Calculated properties

- MoTa$_2$Ge$_2$Si$_4$(001) (space group C2), 19.8 Å thin film: r2SCAN electron work function 4.2 eV
- Ca2YAu3 (space group Cmmm), (010) surface, 22.8 Å film: r2SCAN electron work function 2.9 eV
- Cs₂TaI₆ (space group Fm-3m), (111) facet, 19.7 Å film: r2SCAN electron work function 3.8 eV
- Ag$_7$Pd$_5$(100) (space group C2/m), 6.4 Å thin film: optPBE-vdW electron work function 5.0 eV
- Ru2NiCu (space group P4/mmm), (110) surface, 7.2 Å film: HSE06 electron work function 4.7 eV
- RuCrTa$_6$(100) (space group I4/mmm), 8.9 Å thin film: HSE06 electron work function 4.7 eV
- Pt$_2$TiMgSr(100) (space group I$\bar{4}$m2), 6.4 Å thin film: HSE06 electron work function 3.5 eV
- Ni$_2$Pd(10$\bar{1}$0) (space group P$\bar{3}$m1), 9.0 Å thin film: LDA electron work function 4.9 eV